DFT results

NaAgC2 (space group P4/mmm), (110)-oriented surface, 15.8 Å film | DFT (r2SCAN) | E_vac − E_CBM: 3.79 eV
RhF3 (space group Fd-3m) | hybrid DFT (HSE06) | unit-cell edge length a: 10.29 Å
tetragonal CePdAl3, neutral Al-on-Ce antisite defect, 25-atom cell | DFT (PBEsol) (remark: doubtful: the average over energy may be far from the value at the Fermi level itself, and can even change the other way) | electronic DOS in a window of about ±0.4 eV centered on the Fermi energy: 1.928 states/eV per atom | DOS spin polarization near EF: 22.23 %
In2GaPSb2 (space group I-4m2), (100) surface, 4.4 Å film | DFT (LDA) (remark: doubtful: it includes the strain energy of another functional's geometry) | surface energy σ: 0.54 J/m^2
Ba2ZnO2Cl2 (space group C2/m), Cd-on-Zn substitution, 1 in 6 | DFT (r2SCAN) | substitutional energy: 0.74 eV
ScZrRuIr (space group F-43m), (110)-oriented surface, 6.8 Å film | optB88-vdW (remark: doubtful) | electronic DOS in a window of about ±0.2 eV centered on the Fermi energy: 0.784 states/eV per atom
Al6C3N2 (space group R-3m), H-on-N substitution, 1 in 8 | BLYP | calculated maximum bandgap in the neighbourhood of the Fermi energy: 0.585 eV | calculated energy gap between occupied and unoccupied states: 0.585 eV
Rb2CdNiF6 (space group Fm-3m), neutral F vacancy, 30-atom cell | DD-r2SCANH (remark: not the ground state) | calculated maximum bandgap in the neighbourhood of the Fermi energy: 3.890 eV | calculated energy gap between occupied and unoccupied states: 2.708 eV | total spin moment ms of the cell: 5 Bohr magnetons | maximum local spin moment: 1.842 Bohr magnetons